DFT results

[HSEsol] CaLaCoGa in F-43m (remark: not the ground state): volume = 24.3 Å³ per atom
[SevenNet-l3i5 (machine-learned potential)] TiNb2Mn3 in P4/mmm, +1% uniaxial strain along [100]: volume = 14.0 Å³ per atom
[rVV10] F in Cmce, no. 64 (remark: doubtful: two programs disagree under rVV10): volume = 13.1 Å³ per atom
[SCAN] ScAu2Al in Fm-3m: volume = 17.1 Å³ per atom
[HSE06] La2Co4SbAs3 in Amm2, no. 38 (remark: doubtful: the cell isn't fully relaxed): volume = 19.5 Å³ per atom
[PBEsol] BaSrPdSi in R3m, no. 160: volume = 34.0 Å³ per atom
[HSE06] TiCuGeSi in P4/nmm, no. 129: volume = 14.3 Å³ per atom
[HISS] LuAgO in P4/nmm, no. 129: volume = 17.9 Å³ per atom
[optB88-vdW] D022 VAl3: volume = 14.7 Å³ per atom
[r2SCAN+D3(BJ)] La3LuAg4O4 in I4mm, no. 107: volume = 19.9 Å³ per atom
[HSE12s] Sc4SnC2Sb in P-6m2, no. 187: volume = 18.0 Å³ per atom
[MACE-MPA-0 (machine-learned potential)] Cs2KTl3I6 in Cm, no. 8: volume = 50.5 Å³ per atom
[optB88-vdW] K2PbGeBr6 in R3, at 3 GPa: volume = 31.0 Å³ per atom
[r²SCAN] BeAg2SiTe4 in I-42m, no. 121: volume = 28.2 Å³ per atom
[PET-OMat-S (machine-learned potential)] SnSi4 in C2/m, no. 12: volume = 23.0 Å³ per atom
[r²SCAN] Ca4GeS5 in I4, no. 79: volume = 22.8 Å³ per atom
[vdW-DF2] Ge2BiInTe5 in Cm, no. 8: volume = 38.1 Å³ per atom
[r2SCAN-L] Ag3Mg2BiO6 in C2/m, no. 12: volume = 13.7 Å³ per atom
[PET-MAD-S 1.6 (machine-learned potential)] Ta2Al3Si in Fmmm, no. 69: volume = 19.8 Å³ per atom
[PET-OMat-S (machine-learned potential)] Hf3TiRh4Bi4 in P-43m, no. 215: volume = 21.8 Å³ per atom
[PBEsol] Ba4Si2Se7S in Pm, no. 6: volume = 28.8 Å³ per atom
[r2SCAN+SOC] CuIn3As2S2 in P-4m2, no. 115: volume = 24.7 Å³ per atom
[r²SCAN] La2PtAuZn4 in Amm2: volume = 20.2 Å³ per atom
[PBEsol] HgZn3STe3 in Amm2: volume = 27.1 Å³ per atom